First-principles data

## p(2×2) asymmetric-dimer reconstruction of clean Si(100), surface Si atom (bonded to 3 Si, and to B of the adsorbate; 0.3 Å below the adsorbate-free surface's top heavy atom) beside reacted BCl3 (split into BCl2 (on Si) and Cl (on Si)), coverage 0.85 per nm²
r²SCAN+rVV10 results
remark: other products may be lower
smallest bond length d(Si–Si): 2.35 Å
maximum Si–Si bond length: 2.42 Å
interatomic distance of the Si-B bond (substrate to adsorbate): 2.00 Å